First-principles data

SevenNet-l3i5 (machine-learned potential) predicts that MgCu2GeTe4 [Amm2] has a bulk modulus of 42 GPa.